InAlO3 (Cm) (-0.8% (010) biaxial strain) was studied in DFT-PBEsol, where its lattice parameter a equals 11.94 Å, its b equals 3.150 Å, its cell parameter along the c axis equals 5.868 Å, its density ρ equals 5.744 g cm⁻³, its mean nearest-neighbour distance equals 1.891 Å and its shortest bond length from Al to its first coordination sphere equals 1.762 Å. Within DFT-PBEsol, TiSi3O8 (Cmmm) is found to have a lattice parameter a of 6.026 Å, a b of 6.121 Å, a cell parameter along the c axis of 5.519 Å, a density ρ of 4.243 g cm⁻³, a mean nearest-neighbour distance of 1.794 Å and a shortest bond length from Ti to its first coordination sphere of 1.908 Å.